Q: What does r2SCAN+rVV10 give for AgCl9K3Mg2 (space group No. 12)?
A: The theoretical minimum direct band gap is 0.15 eV.